* anatase TiO2 with 3 Ta for Ti and 1 Li for Ti in 16 formula units, lowest arrangement found, stress-free, space group Pmm2: r²SCAN+rVV10 (remark: not checked against measurements) greatest distance of any O atom from its ideal site 0.25 Å
* AlBrCl* → AlCl* + Br* over the clean Al-terminated D023-ZrAl₃(110) surface: rev-vdW-DF2 (remark: this method puts whole depositions too far uphill) ΔE of reaction with adsorbates at infinite separation 0.07 eV
* amorphous gallium-zinc oxide (1:1 Ga:Zn), Zn atom (bonded to 3 O and 1 H; to 4 O without the defect; 1.81 Å from the defect) at an O vacancy holding two H (charge 0; as two H on metals; the missing O was bonded to 2 Ga and 1 Zn; nearest metals Ga at 1.8 Å, Ga at 2.1 Å, Zn at 2.1 Å, Ga at 3.5 Å and Zn at 3.7 Å): DFT-r2SCAN (remark: not checked against measurements; a learned potential made the glass; with the core hole its sign may differ) initial-state chemical shift of the Zn 1s binding energy from its mean in the defect-free film 0.77 eV, ΔEB(Zn 1s, initial state) with respect to the same site in the defect-free cell 0.81 eV
* 5-layer stack of InSe in AbbA BccB AbbA BccB CaaC stacking, sites labeled bottom to top, uppercase for anions and lowercase for cations: rev-vdW-DF2 (remark: not checked against measurements) V_2 − V_1 (mean electrostatic potential at each layer's atoms, layers numbered from the bottom) 11.7 mV, V_3 − V_2 (mean electrostatic potential at each layer's atoms, layers numbered from the bottom) 16.1 mV, V_4 − V_3 (mean electrostatic potential at each layer's atoms, layers numbered from the bottom) -11.1 mV, V_5 − V_4 (mean electrostatic potential at each layer's atoms, layers numbered from the bottom) -29.8 mV
* amorphous gallium-zinc oxide (1:2 Ga:Zn), Zn atom (bonded to 4 O; 2.74 Å from the defect) at interstitial H (charge -1; as H on metal; nearest metals Zn at 1.7 Å, Zn at 1.7 Å, Zn at 2.6 Å, Ga at 2.7 Å and Zn at 2.7 Å): DFT-r2SCAN (remark: not checked against measurements; a learned potential made the glass; usually not the lowest form at this charge; without the cell's charged background, about 0.2 eV higher per unit of positive charge; with the core hole its sign may differ) initial-state chemical shift of the Zn 1s binding energy from its mean in the defect-free film -0.14 eV, ΔEB(Zn 1s, initial state) with respect to the same site in the defect-free cell -0.01 eV
* wurtzite aluminum nitride (P6₃mc, hexagonal), complex formed by calcium on the aluminum site and hydrogen at an interstitial site, spin-polarized, total moment 1 μB at charge state -1 and 0 μB at charge state -2: DFT-HSE06 (remark: one charge is never the lowest (negative U); the pair isn't bound at some charges; such barriers missed their lab check, and real ones can be far lower) classical barrier to electron trapping by the defect in charge state -1, from configuration-coordinate curves 0.34 eV, activation barrier for capture of an electron at charge -1, Marcus model 0.47 eV, Marcus barrier height for hole trapping at the defect with charge -2 0.49 eV
* bare (001)-oriented monoclinic HfO₂ surface, ordered monolayer of the carboxylic acid C12H25NO2 (R-COOH → RCOO* + H*, R = 11-aminoundecyl, H* on a surface anion), 2.53 molecules/nm², 2 per cell: rev-vdW-DF2 (remark: not checked against measurements; the surface may rebuild to a lower form; includes a rearrangement of the surface) reaction energy per molecule relative to the uncoated surface and gas-phase molecules (negative = favorable) -3.42 eV, reaction energy per unit area relative to the uncoated surface and gas-phase molecules (negative = favorable) -8.6 eV/nm²
* 6-atom magnesium cluster on the (111) surface of platinum, most stable structure located, not reacted with the substrate: r²SCAN+rVV10 (remark: this method missed its lab check; a larger cell may hold a lower, longer shape; the program warned about an electronic state) binding energy per atom relative to isolated adatoms (positive = bound) -0.31 eV, energy required to detach a single atom from the cluster onto the bare surface as an isolated adatom -0.46 eV, formation energy per atom relative to the bulk metal -1.38 eV, average binding energy per atom of the supported cluster, free-atom reference (positive = bound) 3.20 eV, dissociation energy into adsorbed 4-atom and 2-atom clusters -0.59 eV, dissociation energy into adsorbed 3-atom and 3-atom clusters -0.76 eV
* Ru(0001) fully covered with fcc-site H, Hf atom (in a molecule with no bond to the surface; bonded to 3 N and 5 C) of intact adsorbed HfCp(NMe2)3, 0.99 nm⁻² coverage: r²SCAN ΔSCF on r²SCAN+rVV10 geometries (remark: not checked against measurements; at best metastable, as a reacted form is lower; a charge-transfer final state, so the main line may lie higher; less sure for a transition metal in a compound) core-level Hf 4f7/2 binding-energy shift (relative to Hf bonded to 3 N and 5 C in gaseous HfCp(NMe2)3, after adding the adsorbate-free surface's work function) -0.28 eV, final-state (screening) part of the Hf 4f7/2 shift (relative to Hf bonded to 3 N and 5 C in gaseous HfCp(NMe2)3, after adding the adsorbate-free surface's work function) -1.17 eV
* amorphous 2:1:3 indium-gallium-zinc oxide, O atom (bonded to 2 In and 2 Zn; 2.90 Å from the defect) at interstitial H (charge +1; as a hydroxyl; nearest metals In at 2.5 Å, Zn at 2.6 Å, In at 2.6 Å, Zn at 2.7 Å and Zn at 2.8 Å): DFT-r2SCAN (remark: such values missed their lab check; a learned potential made the glass) ¹⁷O quadrupolar coupling constant C_Q 2.56 MHz, EFG tensor asymmetry 0.55
* Sc,W-codoped polar orthorhombic ZrO₂ (Pca2₁) with 6.25% Sc and 3.12% W on the cation sites, stress-free, one SQS (Zr₂₉Sc₂WO₆₄), homogeneous switching, polar layers become spacers and spacers become polar: r²SCAN+rVV10 (remark: the band's highest image may be no saddle; another path to the same state is lower) transition-state volume per cation 36.64 Å^3, computed energy band gap (at the transition state) 3.53 eV
* H-elimination step cyclo[C(CH₂CH₃)CH₂CH₂CH₂CH]* → cyclo[C(CH₂CH₃)CH₂CH₂CHCH]* + H* on a CoSi₂(110) slab with Co/Si termination: r²SCAN+rVV10//rev-vdW-DF2 (remark: not checked against measurements) ΔE of reaction with adsorbates at infinite separation 0.28 eV
* alpha-cristobalite SiO₂ (101) surface carrying 4.9 × 10¹⁴ single silanols/cm², band of the Si-O stretch of OH bonded to Si (mixed with the motion of the slab's own bonds; 5 modes per cell) at the reacting site after the step O-HfCl3* + Me2NNH2 → O-HfCl2(NHNMe2)* + HCl (earlier: HfCl4 binds at O-H and loses Cl as HCl), supercell cross-section 1.6 nm²: rev-vdW-DF2 (remark: such values missed their lab check in r2SCAN+rVV10; the product may have lower forms) intensity-weighted average harmonic wavenumber 937 cm⁻¹
* S-doped GaP (F-43m, 6.25% of P sites substituted, 1.5×10²¹ cm⁻³), regularly spaced neutral dopants, constrained to the pristine r2SCAN cell, no SO coupling: LAK on r²SCAN geometries (remark: not checked against measurements; the sampled k-points may miss some valleys) EF − E_CBM of the pure host at equal electron concentration with a homogeneous compensating background charge 0.306 eV
* V_N–H complex near the SiO₂/polar GaN interface, 3.9 Å inside GaN from interface 1, SiO₂/GaN on the (0001) Ga face: DFT-r2SCAN (remark: one site in one model; the passivant doesn't stay bonded at the defect; not checked against measurements) binding energy of H relative to a free H atom (positive if bound), charge state +2 before and after binding 3.37 eV, H BE w.r.t. isolated atom (Fermi level at GaN VB maximum, positive = bound) 3.33 eV, energy gain on capture of a neutral H atom from vacuum (Fermi level at the centre of the GaN gap, positive if exothermic) 2.15 eV
* amorphous 3:1:2 indium-gallium-zinc oxide, O atom (neighbours Ga at 1.82 Å (which has 4 O), Zn at 2.00 Å (3 O), In at 2.11 Å (5 O), Zn at 2.24 Å (6 O); 2.41 Å from the defect) at an O vacancy holding one H (charge -1; as H on metal; the missing O was bonded to 1 In and 2 Zn; nearest metals Zn at 1.8 Å, In at 1.9 Å, Zn at 1.9 Å, In at 3.1 Å and Ga at 3.5 Å): DFT-r2SCAN (remark: such values missed their lab check; a learned potential made the glass; it may ionize in a larger cell; metals trap two of the electrons, and in HSE06 such forms are almost never as stable as charge +1; the sign means little, as η is near 1) ¹⁷O quadrupolar coupling constant C_Q 2.32 MHz, EFG tensor asymmetry 0.84
* gaseous SiMe2, name: dimethylsilicon: binary-encounter-Bethe (BEB) theory on Hartree-Fock orbitals with an ωB97M-V threshold (remark: this method missed its lab check) maximum total ionisation cross section by electron impact 9.86 Å²
* ruthenium monosilicide (Pm-3m, cubic), nickel on the ruthenium site: PBEsol on r²SCAN geometries (remark: not checked against measurements) solution energy of Ni relative to bulk Ni and bulk Ru 1.37 eV
* rhombohedral LaAlO3 (R-3c), N on O's site next to interstitial H, charge 0, C1 symmetry: PBEsol at r²SCAN's lattice d(H···O) from the defect H to the closest acceptor it faces 1.998 Å, N–H bond length at the defect 1.024 Å
* palladium silicide (P-62m, hexagonal), vacancy-mediated magnesium diffusion, substitutional on the Pd site, paired with V_Pd: optB86b-vdW on r²SCAN geometries (remark: not checked against measurements) impurity–vacancy binding energy (positive if attractive) 0.12 eV
* the aqueous cleavage of the Zr-O bond of Zr(OH)3-OZr(OH)3 (a cluster model of ZrO2) by HF, 1 further explicit water, etchant at 1 mol/L, a path on which the metal first binds the new group: ωB97M-V/SMD//B3LYP-D4 (remark: this method missed its lab check; includes the metal's uptake of water; the metal may hold too few waters; forms with a further bridge, which can be much lower, were left out) free energy of the pre-reaction complex with respect to the isolated reactants at 25 °C -16.0 kJ mol⁻¹, Gibbs energy of activation for TS1 measured from the separated reactants (Zr-F formation and H transfer, 25 °C) -11.1 kJ mol⁻¹, Gibbs free energy at 25 °C of intermediate Int1 (after the metal binds a new ligand other than water, before bond cleavage) referenced to the infinitely separated reactants -78.6 kJ mol⁻¹, ΔG of TS2 vs. separated reactants (H transfer, 25 °C) -23.3 kJ mol⁻¹, ΔG of the second intermediate vs. separated reactants (bond intact, new ligand other than H2O on the metal, 25 °C) -71.3 kJ mol⁻¹, relative free energy of the product complex (PC) at 25 °C, with the sum of the isolated reactants set to zero -31.5 kJ mol⁻¹
* reaction Rh(EtCp)(cod)* → Rh(cyclo[C(CHCH3)CHCHCHCH])(cod)* + H* on Rh(111) precovered with 10.2 H per nm², 1.57 nm² cell, cod: 1,5-cyclooctadiene: optB88-vdW//rev-vdW-DF2 (remark: the same calculation in rev-vdW-DF2 missed its lab check on clean surfaces' barriers; any barrier to entering the layer is left out) transition-state energy relative to the gas-phase reactant -0.93 eV
* Cl-Si(111) with one Si-Cl bond on each topmost Si atom, recoil ejection of Si from the surface, kick along the outward normal to Si, 4 Si-Si bonds to the surface, 2.83 Å below the highest atom, 1.15 nm² cell at 0 K: DFT-r2SCAN mean length of its Si-Si bonds to the surface before the kick 2.35 Å
* ZnTe (F-43m) with Sb on 6.25% of the Te sites (1.1×10²¹ cm⁻³), periodic array of neutral dopants, at the undoped r2SCAN+rVV10 lattice, no spin-orbit coupling: TASK on r²SCAN geometries (remark: not checked against measurements) rms hole–impurity matrix element times supercell volume at momentum transfer 0.73 Å⁻¹, 0.23 eV from the band edge 160 eV Å³
* amorphous Ga-Zn oxide (Ga:Zn = 5:1), O atom (bonded to 3 Ga at 1.86 to 1.95 Å), defect-free, quenched sample 3: r²SCAN with semicore states (remark: such values missed their lab check; a learned potential made the glass) ¹⁷O quadrupolar coupling constant C_Q 5.97 MHz
* zirconium disilicide (Cmcm, orthorhombic), neutral zirconium monovacancy, Δμi ≤ 0 and vacancy E_f ≥ 0 as the only bounds on the rich limits, no limits from other compounds: optB86b-vdW on r²SCAN geometries (remark: not checked against measurements) defect formation energy (Zr-rich) 3.44 eV, defect formation energy (Si-rich) 1.43 eV
* aqueous cleavage of the Si-O bond of Si(CH₂NH₂)(OH)₂-OSiH₃ (a cluster model of a low-k film or a silane's monolayer) by F⁻, 3 additional explicit H₂O, etchant at 1 mol L⁻¹, associative reaction path: B3LYP-D4/C-PCM (remark: this method missed its lab check) G(top) − G(bottom) at 25 °C for the two points that set the ωB97M-V barrier 66.8 kJ mol⁻¹
* short-circuited metal-insulator-metal stack (metal: V(110), insulator: wurtzite GaN(0001)), d = 8 cation planes, bcc V strained onto the film lattice, single-domain state: spin-polarized r²SCAN+rVV10 on geometries relaxed without spin (remark: the same calculation in HSE06 missed its lab check; an interface reacted; a band edge is near the Fermi level in r2SCAN+rVV10, so carriers may spill into the film; in GaN, electron barriers came out too high and hole barriers too low) EC − EF at the interface that the polarisation points away from 0.01 eV, Φn (P pointing toward the interface) 1.20 eV, Φp (P pointing away from the interface) 2.27 eV, p-type SBH (polarization into the interface) 1.09 eV
* hexagonal lanthanum oxide, complex formed by germanium on the lanthanum site and germanium on the lanthanum site, charge -2, on the O site with 4 La at 2.37 to 2.45 Å, atom: Ge with 3 O at 1.93 to 1.95 Å, part of the defect: DFT-r2SCAN net Bader charge on Ge in the ground state 1.24 e
* HfZrO4 (Pc), interstitial N, net spin 1 μB at charge -2 and 0 μB at charge -3: DFT-r2SCAN (remark: one charge is never the lowest (negative U); the same atoms are lower as another defect) mass-weighted displacement ΔQ between charge states -2 and -3 3.40 amu^½ Å, largest shift in atomic position between the relaxed -2 and -3 charge states 0.17 Å
* c-indium oxide, technetium on the indium site, charge +3, spin 1/2, on the In site with 6 O at a mean 2.19 Å, about C2 symmetry, nucleus: Tc with 6 O at 1.78 to 2.18 Å, part of the defect and with the most spin: r²SCAN on HSE06 geometries (remark: transition-metal guests' couplings missed their lab check; the orbital term is left out, and may be large) isotropic hyperfine coupling constant a_iso of ⁹⁹Tc -327 MHz, ⁹⁹Tc dipolar hyperfine constant b (A∥ = a + 2b) -123 MHz
* bare Cu(111), Co atom (bonded to 5 C, and to Cu of the surface; one of 2 alike) of intact adsorbed Co2(CO)8, coverage 1.14 per nm²: RPBE ΔSCF on r²SCAN+rVV10 geometries (remark: its lab check passed, but had no case like this; its calibration, in a metal, may not carry over; at best metastable, as a reacted form is lower; less sure for a transition metal in a compound) Co 2p3/2 BE (vs. EF, one-point calibration to experiment) 779.61 eV